Formula & Case & Theory & Remark & Result \\
\hline
the aqueous cleavage of the Si-O bond of Si(OH)3-OH by NH3 & 3 further explicit waters, etchant at 1 mol/L, associative path & ωB97M-V/SMD//B3LYP-D4 & this method missed its lab check & ΔE_elec of the first intermediate (adduct) vs. separated reactants -38.6 kJ mol⁻¹ \\
Br2-induced oxidation in water of the Ga–Sb linkage in a Ga(OH)2(H2O)–SbH2 cluster representing GaSb & 3 extra explicit H2O, [etchant] = 1 M, multistep oxidation pathway & ωB97M-V/SMD//B3LYP-D4 & this method missed its lab check; includes the metal's uptake of water; the metal may hold too few waters & electronic energy of the first intermediate relative to the separated reactants (with the bond whole and no new group other than water on the metal after the oxidant has split) -251.2 kJ/mol; electronic energy of the second intermediate relative to the separated reactants (with the bond whole and no new group other than water on the metal after the oxidant has split) -279.3 kJ/mol; electronic energy of the gallium–antimony bond cleavage transition state (TS3) referenced to the infinitely separated reactants -283.1 kJ mol⁻¹; electronic energy of the product complex relative to the isolated reactants -348.3 kJ mol⁻¹ \\
the aqueous cleavage of the Si-Si bond of SiF3-SiH2F (a cluster model of silicon) by OH⁻ & 3 further explicit waters, etchant at 1 mol/L, associative path & ωB97M-V/SMD//B3LYP-D4 & this method missed its lab check & ΔE_elec of the first intermediate (adduct) vs. separated reactants -162.5 kJ mol⁻¹; second-transition-state electronic energy ΔE measured from the isolated reactants (Si–Si bond scission) -82.3 kJ mol⁻¹; INT2 electronic energy relative to infinitely separated reactants (bond broken, new substituent on the central atom) -92.7 kJ mol⁻¹; ΔE_el for separated reactants → TS3 (2 H transferred) -84.7 kJ mol⁻¹; electronic energy of the product complex relative to the isolated reactants -281.1 kJ mol⁻¹ \\
aqueous-phase scission of the indium–arsenic bond in InCl2(H2O)-AsH2 (a molecular model for InAs) by H3PO4 & plus 3 explicit H2O, etchant conc. 1 M, route beginning with attachment of the incoming group to the metal & ωB97M-V/SMD//B3LYP-D4 & this method missed its lab check; includes the metal's uptake of water; the metal may hold too few waters & first-intermediate electronic energy (after the metal binds a new group other than water, before bond cleavage) referenced to the reactants at infinite separation -73.4 kJ mol⁻¹; TS2 electronic energy (2 × H transfer, vs. free reactants) -0.7 kJ mol⁻¹ \\